Simulation summary

N12 predicts that Ti₃NbC₂N₂ (R-3m, no. 166) has a density of states within about 0.2 eV of the Fermi energy of 0.369 states/eV per atom.

DFT-HSE06 predicts that WO₃ (Pbcn, no. 60) (at 8 GPa) has a d_max from O to its first coordination shell of 1.962 Å and a ΔV/V_0 of -11.25 %.

PBEsol+DMFT gives Mn4FeNi3 (Pmmm) a max. long-lived d moment (PM state) of 3.485 μB and a highest instantaneous on-site magnetic moment of the d electrons of 3.648 μB.

DFT (LDA) predicts that K₇AgO₄ (Imm2, no. 44) (remark: doubtful: it includes the strain energy of another functional's geometry) has an E_form of -1.2 eV atom⁻¹.